the surface reaction MoI4* + SiCl3* ⟶ MoI3* + SiCl3I* on the Si-terminated Mo3Si(110) slab was studied in RPBE//rev-vdW-DF2, where its activation energy E_a (reference: reactants adsorbed separately) equals 1.06 eV. Within PBE0-D3(BJ)/SMD//B3LYP-D4, NH3-assisted hydrolysis of the Ge–Si bond in the SiGe cluster model Ge(SiH3)(OH)2-SiH3 in aqueous solution (3 extra explicit H2O, [etchant] = 1 M, associative pathway) (remark: this method missed its lab check; the change with temperature is unreliable; ωB97M-V's barriers for Ge and SiGe are far above those from measured etch rates) is found to have a log10(k_Eyring/s⁻¹) per bond at 80 °C with 1 mol/L etchant of -4.1. Within HSE06, an interstitial Mg atom (Mg(i)) in cubic boron nitride (net charge +2 e) (remark: from a small supercell, whose images affect the defect strongly) is found to have an onsite force constant Φ_ii of the magnesium atom along any direction of 49.7 eV/Å². Within HSE06, wurtzite GaN with Nd on 16.7% of the cation sites (stress-free, one quasi-random Ga40Nd8N48 cell) (remark: not checked against measurements) is found to have an ε_⊥^S (static, E ⊥ c) of 11.09 and an ε_33^S (static) of 12.94. Within PBE0-D3(BJ)/SMD//B3LYP-D4 with no outer waters, the aqueous equilibrium [NbF6]⁻ + F⁻ ⇌ [NbF7]²⁻ (remark: the same calculation in ωB97M-V/SMD missed its lab check; the method's mean absolute error on like measurements is 8.8 log units) is found to have a log K for binding at 25 °C of 6.6. the clean p(2×2)-reconstructed Ge(100) surface with asymmetric (buckled) dimers after uptake of 1.6 H atoms/nm² (lateral cell area of 1.28 nm²) was studied in r2SCAN+rVV10, where its mean net atomic charge (Bader) of added H with 1 Ge neighbours equals -0.31 e and its mean H-Ge bond length for added H bonded to 1 Ge equals 1.539 Å. The reaction O-H* + Ru(EtCp)(NC4H4) → O-Ru(NC4H4)* + EtCpH (Ru(EtCp)(NC4H4) = (ethylcyclopentadienyl)(pyrrolyl)ruthenium) on amorphous HfO2 with 6.7 OH/nm² (A = 1.19 nm², P = 10 Pa) was studied in transition-state theory on ωB97M-V//r2SCAN+rVV10 (remark: r2SCAN+rVV10 missed its lab check on sticking probabilities; one patch of a glass that a learned potential made; with estimated vibrations), where its log10(k/s⁻¹) from the adsorbed state at 250 °C equals -14.9. AlCl3/Si(111):CH3, with each top-layer Si bonded to a single CH3 (adsorbed without dissociation, 0.87/nm²) was studied in RPA+rSE@PBEsol//r2SCAN+rVV10 (remark: not checked against measurements; counts from the monomer, though the vapour can be largely dimers), where its adsorption energy E_ads (negative = exothermic) equals -0.52 eV. Li at the Zn position next to the In vacancy (LiZn–VIn) in monoclinic indium gallium zinc oxide (space group No. 10) (cations ordered, In site, first shell of 6 O with mean distance 2.19 Å, m_tot = 3 μB at q = +1 and 2 μB at q = 0) was studied in DD-r2SCAN (remark: the same atoms are lower as another defect; such values missed their lab check), where its ħω_eff, charge state q = +1, along the +1/0 configuration coordinate equals 28 meV, its E(q = 0, R_eq of q = +1) − E(q = 0, R_eq of q = 0) equals 1.43 eV, its Huang–Rhys factor on the q = 0 potential energy surface, starting from the q = +1 structure equals 40, its ħω_eff, charge state q = 0, along the +1/0 configuration coordinate equals 32 meV and its free-to-bound emission linewidth at 0 K (electron capture in charge state +1) equals 0.55 eV. The reaction N-H* + Si2H6 → N-SiH2(SiH3)* + H2 on a-Si2N2O (NH2: 1.7 nm⁻², OH: 3.4 nm⁻², NH: 3.4 nm⁻²) (lateral cell area: 1.18 nm²) was studied in r2SCAN+rVV10 (remark: one patch of a glass that a learned potential made; the slab has a lower form), where its Bader atomic charge of the N atom taking part in the reaction, at the transition state equals -1.72 e and its Bader atomic charge of the Si atom taking part in the reaction, at the transition state equals 1.63 e. Within PW6B95-D3(BJ)//ωB97X-D3(BJ), the Ta(C2H5)I4···Zn(C2H5)I product complex formed by gas-phase ligand exchange between TaI5 and Zn(C2H5)2 (calculated as a singlet) (remark: not checked against measurements) is found to have a H(298 K) − ΣH(free reactants, 298 K) of -131.5 kJ mol⁻¹. Within LC-ωPBE-D3(BJ)/SMD//B3LYP-D4, the wet-etch step in which aqueous HF2⁻ breaks the Si-Ge bond of the SiGe cluster model Si(GeH3)(OH)2-GeH3 (no further explicit waters, etchant at 1 mol/L, associative path) (remark: this method missed its lab check; with so few waters the separated reactants lie too high, so the etchant seems too reactive) is found to have a Gibbs free energy of the product complex relative to the separated reactants at 25 °C of -78.4 kJ mol⁻¹.